Computed values

compound & symmetry & system & theory & calculated widest gap near the Fermi level [eV] & calculated gap between filled and empty levels [eV] \\
\hline
BiGaO$_{3}$ & Pcca, #54 & - & PBEsol & 1.841 & 1.841 \\
MgZn$_{3}$S$_{2}$Te$_{2}$ & Pm, #6 & point defect V$_\text{Zn}^{×}$ (site 2 of 3), supercell size: 32 atoms & r²SCAN+D3(BJ)-ATM & 1.684 & 0.000 \\